DFT results

With scalar-relativistic r2SCAN, we obtain for an isolated pair of neutral Be and Cr atoms (lowest electronic state found, positive if the Cr end is positive) a dipole moment at R = 0.7 Å of 2.86 D, a dipole moment at R = 0.8 Å of 3.08 D, a dipole moment at R = 0.9 Å of 3.24 D, a dipole moment at R = 1 Å of 3.51 D, a dipole moment at R = 1.1 Å of 3.57 D and a dipole moment at R = 1.2 Å of 1.81 D. Calculations on an O atom (bonded to 2 In and 2 Zn; to 4 Zn without the defect; 1.55 Å from the defect) at an O vacancy holding one H (charge +1; as H on metal; the missing O was bonded to 3 In and 1 Zn; nearest metals In at 2.0 Å, In at 2.3 Å, In at 2.5 Å, Zn at 2.6 Å and Zn at 2.6 Å) in amorphous InZnO_x (In/Zn = 1/1) with r²SCAN (remark: such values missed their lab check; a learned potential made the glass) yield an oxygen-17 quadrupolar coupling C_Q of -1.91 MHz and an EFG asymmetry parameter η of 0.34. With one-shot HSE06 on r2SCAN+rVV10 orbitals and geometries, we obtain for an unsupported (110) nanosheet comprising 5 cationic layers of orthorhombic Pca21-HfO2 (polar axis [001], no adsorbates) (remark: not checked against measurements) a surface energy per unit area (mean of both faces) of 1.78 J m-2, a ΔE vs. bulk monoclinic (P21/c) of 880.7 meV per cation and a relative energy of the parent bulk polymorph, referenced to bulk monoclinic P21/c of 71.9 meV per cation. Calculations on pentakis(dimethylamido)tantalum adsorbed on clean copper (111) surface (at a gas pressure of 10 Pa, in a 0.88 nm² simulation cell) with transition-state theory on rev-vdW-DF2//r2SCAN+rVV10 (remark: this method missed its lab check on desorption; crowded by its periodic images) yield a log10 θeq of the intact molecule at 250 °C, neglecting reactions of -4.5.